Simulation summary

Compound & Space group & System & Functional & Remark & Result \\
\hline
α-Ge & - & ($\mathrm{V_{Ge}}$ + $\mathrm{P_{Ge}}$) complex, net spin 1 μB at charge 0 and 0 μB at charge -1 & DD-r2SCAN & the spin is unsure; depends on the cell's size; such values missed their lab check & lattice relaxation energy in charge state 0, starting from the relaxed structure of charge state -1 0.06 eV; dimensionless Huang–Rhys coupling constant S for the defect relaxing in charge state 0 from its charge -1 geometry 5.7; energy of the effective phonon mode at charge 0, 1D configuration coordinate for the 0/-1 transition 11 meV; lattice relaxation energy in charge state -1, starting from the relaxed structure of charge state 0 0.10 eV; dimensionless Huang–Rhys coupling constant S for the defect relaxing in charge state -1 from its charge 0 geometry 8.0; energy of the effective phonon mode at charge -1, 1D configuration coordinate for the 0/-1 transition 13 meV \\
C on O's site near the interface of amorphous SiO2 on amorphous InGaZnO4 & - & 6.4 Å into the amorphous InGaZnO4 from interface 2 & r²SCAN & one site in one model; one charge is only metastable; includes a wider rearrangement of the stack; an unsure charge correction; the same calculation in HSE06 missed its lab check & defect level (+4/+3) above E$_{V}$ of a-InGaZnO$_{4}$ 2.58 eV \\
amorphous InGaZnO$_{4}$ capped with amorphous Al$_{2}$O$_{3}$ & - & O atom (bonded to 1 Al at 1.76 Å and 2 In at 2.00 to 2.15 Å; 4.5 Å from the defect's centre; 2.0 Å into the amorphous InGaZnO4 from the interface) at an O vacancy with added 2 Cl (charge +2; 1.2 Å into the amorphous InGaZnO4 from the interface) in a stack & PBEsol ΔSCF on HSE06 geometries & atoms' shifts narrowly missed their lab check; one small model of the interface; includes a wider rearrangement of the stack & XPS binding-energy shift of O 1s from the same atom's defect-free value 0.75 eV; O 1s binding-energy shift excluding final-state screening, vs. the same atom with no defect 0.71 eV; contribution of final-state screening to the oxygen 1s XPS shift compared with the same atom without the defect 0.04 eV \\
(100)-oriented CoO with a clean surface & - & reaction Co* + 2 CF3COOH(g) → Co vacancy holding 2 H + Co(CF3COO)2(g) at a top Co atom (originally bonded to 5 O), 1.42 nm² cell & rev-vdW-DF2//r2SCAN+rVV10 & r2SCAN+rVV10 missed its lab check on which materials etch; a structure isn't fully relaxed; its electronic state is in doubt & overall reaction energy per atom removed 0.02 eV \\
the aqueous cleavage of the Si-N bond of Si(NHSiH3)(NH2)2-NH2 (a cluster model of silicon nitride) by H2F3⁻ & - & 3 further explicit waters, etchant at 1 mol/L, associative path & r2SCAN-D4/SMD//B3LYP-D4 & this method missed its lab check & free energy of the pre-reaction complex with respect to the isolated reactants at 25 °C -15.7 kJ mol⁻¹; Gibbs free energy of the first transition state (Si-F bond formation) relative to the separated reactants at 25 °C 10.4 kJ mol⁻¹; ΔG(INT1, adduct) at 25 °C relative to separated reactants -53.9 kJ mol⁻¹; relative Gibbs energy of the adduct INT2 (25 °C, separated reactants as zero) -55.2 kJ mol⁻¹; Gibbs free energy of TS2 (Si–N bond cleavage with H transfer) relative to the separated reactants at 25 °C -28.0 kJ mol⁻¹; G$_{rel}$ of the product complex (25 °C, reference: infinitely separated reactants) -111.9 kJ mol⁻¹ \\
pristine Pd(111) & - & surface Pd atom (bonded to 9 Pd, and to O of the adsorbate; 0.1 Å above the adsorbate-free surface's top heavy atom) beside intact adsorbed iPrOH, coverage 0.95 per nm² & r2SCAN ΔSCF on r2SCAN+rVV10 geometries & - & Pd 3d5/2 core-level binding energy relative to E$_{F}$ (calibrated against one experimental peak) 334.94 eV; Pd 3d5/2 BE shift from the substrate signal -0.15 eV; initial-state contribution to the Pd 3d5/2 core-level shift relative to the substrate peak -0.16 eV; Pd 3d5/2 core-level shift from the substrate line (final-state part only) 0.01 eV \\
α-Al$_{2}$O$_{3}$ & - & $\mathrm{Ag_{Al}}$, charge +1, spin 1/2, about C1 symmetry, nucleus: O with 3 Al at 1.86 to 1.99 Å and 1 Ag at 1.96 Å, 1.96 Å from the atom with the most spin & HSE06 & - & smallest-magnitude principal value of the ¹⁷O hyperfine tensor -4.94 MHz; intermediate-magnitude principal value of the ¹⁷O hyperfine tensor -5.03 MHz; ¹⁷O HFC principal value A$_{ii}$ (greatest in magnitude) -19.4 MHz; core-polarization contribution to the ¹⁷O isotropic hyperfine coupling constant 3.37 MHz \\
MgF$_{2}$ bulk & P42/mnm & etch reaction MgF2(s) + H(Me2amd)(g) → MgF(Me2amd)(g) + HF(g) (Me2amd = N,N'-dimethylacetamidinate) & HSE06-D3(BJ)//r2SCAN+rVV10 & only r2SCAN+rVV10 has a lab check's verdict & overall reaction energy per atom removed 4.11 eV \\
interstitial oxygen in amorphous indium zinc oxide (In:Zn = 1:2) & - & - & HSE06 (relaxed in HSE06) & a learned potential made the glass; not checked against measurements; it may sooner change its charge at some sites; a lower hop is often missed & standard deviation over sites of the lowest single-hop barrier (charge -2, the spare oxide ion moves on) 0.35 eV \\
ZnMgSe$_{2}$ & No. 115 & vanadium-on-zinc substitution, an ordered alloy, in the growth that favours it most, with chemical potentials relative to the elements of -1.16 eV for V and -0.67 eV for Zn & r2SCAN+rVV10 with HSE06 band edges & an unsure finite-size correction; not checked against measurements & formation energy at the VBM for charge state +3 0.02 eV \\
low-cristobalite SiO$_{2}$(101) carrying 4.9 single (Q³) SiOH groups per 100 Å² & - & reaction O-SiH2(SiH3)* + NH3 → O-SiH2(NH2)* + SiH4 (co-reactant's ligand exchange; following O-H* + Si3H8 → O-SiH2(SiH3)* + SiH4; the grafted Si is bonded to one O of the surface), 1.63 nm² cell & transition-state theory on HSE06-D3(BJ)//r2SCAN+rVV10 with a ωB97M-V cluster correction & r2SCAN+rVV10 missed its lab check on barriers; a higher saddle may lie on the way & decadic logarithm of the unimolecular rate constant (s⁻¹) for reaction of the adsorbed complex at 300 °C -2.4; decadic logarithm of the unimolecular rate constant (s⁻¹) for reaction of the adsorbed complex at 400 °C -0.3 \\
one Si atom on free-standing monolayer h-BN with a six-atom hole (one ring) & - & - & r2SCAN+rVV10 & r2SCAN+rVV10 missed the one such barrier measured; the atom falls into the opening, which then holds it; leaving the opening costs more & penetration barrier through the sheet from the landing site 0.00 eV \\
antiferrodistortive TiSrO$_{3}$ & - & vanadium-on-titanium substitution, charge 0, spin 1/2, about C1 symmetry, nucleus: V with 6 O at 1.75 to 2.02 Å, part of the defect and with the most spin & PBEsol on HSE06 geometries & not checked against measurements; some of the distortion may be the host's own & eQV_zz/h (⁵¹V) -2.24 MHz \\
pristine Al(111) & - & surface Al atom (bonded to 9 Al, and to Zr of the adsorbate; 0.2 Å above the adsorbate-free surface's top heavy atom) beside intact adsorbed ZrCp(NMe2)3, coverage 0.91 per nm² & r2SCAN ΔSCF on r2SCAN+rVV10 geometries & its lab check passed, but had no case like this; partly dissociated, with a bond stretched by over 18% & Al 2p3/2 core-level binding energy relative to E$_{F}$ (calibrated against one experimental peak) 72.43 eV; Al 2p3/2 BE shift from the substrate signal -0.22 eV; initial-state contribution to the Al 2p3/2 core-level shift relative to the substrate peak -0.19 eV; Al 2p3/2 core-level shift from the substrate line (final-state part only) -0.03 eV \\
InGaZnO$_{4}$ quenched into the amorphous state at 3 K ps⁻¹ & - & Zn atom (bonded to 4 O; 2.42 Å from the defect) (the lower in coupling of 2 such) at interstitial H (charge +1; as a hydroxyl; nearest metals Ga at 2.2 Å, Zn at 2.4 Å, Zn at 2.4 Å, Zn at 2.5 Å and In at 2.7 Å) & r²SCAN & such values missed their lab check; a learned potential made the glass & nuclear quadrupole coupling constant C_Q of ⁶⁷Zn -25.7 MHz; asymmetry parameter η of the electric field gradient tensor 0.17 \\
bixbyite In$_{2}$O$_{3}$ & - & ($\mathrm{V_{In}}$ + $\mathrm{Si_{In}}$) complex, charge -2, C1 symmetry, local vibrational mode: the 3rd highest of 4 & PBEsol at r2SCAN's lattice & its lab check passed, but had no case like this & wave number within the harmonic approximation 771 cm^-1 \\
O/Au(111) with 20.6 O atoms nm⁻² adsorbed on the originally clean surface & - & removal of one surface atom as Au(g), 0.87 nm² cell & RPBE//r2SCAN+rVV10 & not checked against measurements; a rebuilt layer, which a real surface needn't reach; an upper bound; its electronic state is in doubt & energy cost of removal at the easiest site found, with any ligands abstracted from the surface 3.04 eV \\
amorphous Ga-Zn-O with Ga:Zn = 5:1 & - & Ga atom (neighbours O at 1.87, 1.89, 1.99, 2.04 and 2.09 Å; nearest metal Ga at 2.80 Å; 2.22 Å from the defect) at an O vacancy holding two H (charge +1; as two H on metals; the missing O was bonded to 2 Ga and 1 Zn; nearest metals Ga at 1.8 Å, Ga at 2.2 Å, Zn at 2.3 Å, Ga at 2.9 Å and Ga at 3.2 Å) & r²SCAN & a learned potential made the glass; the structure isn't a minimum in HSE06; this form is never the stable one in HSE06 & l = 0 component of the spin population in the atom's PAW augmentation sphere -0.001 electrons; p-electron spin moment of the atom within its PAW sphere 0.000 electrons; d-projected spin population within the atomic PAW sphere 0.001 electrons \\
zinc-blende GaAs & - & ($\mathrm{Zn_{Ga}}$ + $\mathrm{Ga_{As}}$) complex, charge 0, spin 1/2, about Cs symmetry, nucleus: As with 4 Ga at 2.45 to 2.46 Å, 4.02 Å from the atom with the most spin, mean of 2 alike & DD-PBE0 on HSE06 geometries & probably depends on the cell's size; the isotropic part lacks core polarization & ⁷⁵As isotropic hyperfine coupling constant a$_{iso}$ 23.8 MHz; ⁷⁵As anisotropic HFCC (A∥ − A$_{iso}$)/2 22.7 MHz \\
the reaction Ir(C2H4)2(Cp)* → Ir(C2H4)(Cp)* + C2H4* on Ir(111) precovered with 7.4 O per nm² & - & 1.61 nm² cell & optB88-vdW//rev-vdW-DF2 & the same calculation in rev-vdW-DF2 missed its lab check on clean surfaces' barriers; the barrier may be far too high, as the path may not begin at the reactant's lowest pose; DFT didn't follow the whole path & energy barrier for the surface reaction from the adsorbed initial state 1.16 eV \\
oxygen vacancy in an O-rich W(110)/a-Al$_{2}$O$_{3}$/W(110) stack (6.2 additional O per nm²) & - & 5.7 Å from the electrode's outer plane at interface 2, in the amorphous Al2O3, at a site bonded to 3 Al, 8.8×10¹³ per cm² & LAK & one site in one model & stable charge state for E$_{F}$ at the electrode Fermi level 0.00 e \\
(Sr, Si) co-doped layered hexagonal AlN with 4.17% Sr and 4.17% Si on the cation sites, layers held flat & - & stress-free, one quasi-random Al44Sr2Si2N48 cell & GGA-PBEsol & not checked against measurements & energy relative to the wurtzite-type (B4) structure 241.4 meV per formula unit \\
4H-SiC & P63mc & Fe on C's site, 4H polytype, quasi-cubic (k) C site, charge +1, 1 unpaired electron, Fe relaxed off the site, like an interstitial beside a vacancy & HSE06 & from a small supercell, whose images affect the defect strongly & Fe self-force constant along the softest principal axis 9.4 eV/Å²; middle eigenvalue of the on-site force-constant matrix of Fe 20.1 eV/Å²; on-site IFC of Fe (stiffest axis) 28.9 eV/Å² \\
ligand exchange between Sn(CH$_{3}$)$_{4}$ and SiH$_{3}$N(CH$_{3}$)$_{2}$ to give Sn(N(CH$_{3}$)$_{2}$)(CH$_{3}$)$_{3}$ and SiH$_{3}$CH$_{3}$ in the gas phase & - & - & transition-state theory with Eckart tunneling on ωB97M-V//ωB97X-D3(BJ) & not checked against measurements & base-10 logarithm of the limiting high-pressure rate constant k$_{∞}$ in cm³ molecule⁻¹ s⁻¹ at 100 °C -39.3; base-10 logarithm of the limiting high-pressure rate constant k$_{∞}$ in cm³ molecule⁻¹ s⁻¹ at 200 °C -34.4; base-10 logarithm of the limiting high-pressure rate constant k$_{∞}$ in cm³ molecule⁻¹ s⁻¹ at 300 °C -31.1; base-10 logarithm of the limiting high-pressure rate constant k$_{∞}$ in cm³ molecule⁻¹ s⁻¹ at 400 °C -28.8 \\
diffusion of the interstitial H along the coincidence interface of Al3Sc(111) with N-terminated wurtzite AlN(000-1) & - & matched at 4:13 surface cells, rotated by 13.9°, AlN strained by 3.2% and 3.2% & GGA-PBEsol & the same calculation in r2SCAN missed its lab check; an idealized interface & point-defect segregation energy from bulk Al$_{3}$Sc (negative if exothermic) -0.92 eV \\
amorphous In-Ga-O with In:Ga = 2:1 & - & O atom (bonded to 1 In and 2 Ga; 2.79 Å from the defect) at interstitial H (charge -1; as a hydroxyl; nearest metals Ga at 2.4 Å, In at 2.7 Å, In at 2.8 Å, Ga at 2.8 Å and In at 3.0 Å) & r²SCAN & such values missed their lab check; a learned potential made the glass; it may ionize in a larger cell; metals trap two of the electrons, and in HSE06 such forms are almost never as stable as charge +1; the sign means little, as η is near 1 & C_Q(¹⁷O) 4.38 MHz; asymmetry parameter η of the electric field gradient tensor 0.90 \\
Ga$_{2}$O$_{3}$ in the amorphous state & - & O atom (bonded to 3 Ga at 1.85 to 1.91 Å) (the lower in coupling of 2 such), defect-free, quenched sample 6 & r2SCAN with semicore states & such values missed their lab check; a learned potential made the glass & C_Q(¹⁷O) 5.97 MHz \\
ZrC & Fm-3m & Os migration by the interstitial mechanism & PBEsol on r2SCAN geometries & not checked against measurements & E$_{m}$ (3D) 0.82 eV; formation energy of the highest transition state for Os migration, referenced to bulk Os 9.29 eV \\
amorphous In-Ga-O with In:Ga = 1:5 & - & O vacancy holding one H (charge +1) & r²SCAN & not checked against measurements; a learned potential made the glass; without the cell's charged background, about 0.2 eV higher per unit of positive charge; with the core hole its sign may differ; some sites aren't minima in HSE06; some sites include a lasting rearrangement of the glass & initial-state O 1s BE shift (avg. over O within 4 Å of the defect vs. same atoms without it, avg. of 24 sites) 0.14 eV; initial-state O 1s ⟨E$_{B}$(with defect) − E$_{B}$(without defect)⟩ over the same O atoms within 4 Å of the defect (minimum of 24 sites) -0.07 eV; initial-state O 1s ⟨E$_{B}$(with defect) − E$_{B}$(without defect)⟩ over the same O atoms within 4 Å of the defect (maximum of 24 sites) 0.33 eV \\
Si-rich a-SiN:H with 13 at.% H (Si$_{52}$N$_{56}$H$_{16}$ model) & - & reaction Si-H + NH3 → Si-NH2 + H2 of one molecule with one Si-H bond, mean over 3 typical bonds & PBE0-D3(BJ) on r2SCAN+rVV10 geometries & the same calculation in r2SCAN+rVV10 missed its lab check on reaction energies; the glass is a bond-switching model & overall reaction energy from the separated molecule and glass to the reacted glass and gaseous by-product (negative if exothermic) -0.39 eV \\
a regular Si-Si bond with added F near the interface of SiO2 on Si(001) (model 2) & - & 1.9 Å into the Si from interface 1 & TASK & one site in one model; a metastable level in HSE06; the passivant doesn't stay bonded at the defect; the defect moves or rebonds away from this site; its rebonding leaves an atom further out short of a bond; the same calculation in HSE06 missed its lab check & thermodynamic charge-state transition energy (0/-1) from the top of the silicon valence band 0.60 eV \\
Al$_{2}$O$_{3}$/Al$_{0.25}$Ga$_{0.75}$N(0001) & - & Al atom (bonded to 4 O at 1.74 to 1.85 Å; 3.3 Å from the defect's centre; 4.8 Å into the amorphous Al2O3 from the interface at the Ga face (0001) of Al0.25Ga0.75N) at interstitial H (charge +1; 4.9 Å into the amorphous Al2O3 from the interface at the N face (000-1) of Al0.25Ga0.75N) in a stack & HSE06 & one small model of the interface; the glass has partly ordered & IAO partial charge on Al in the ground state 1.37 e \\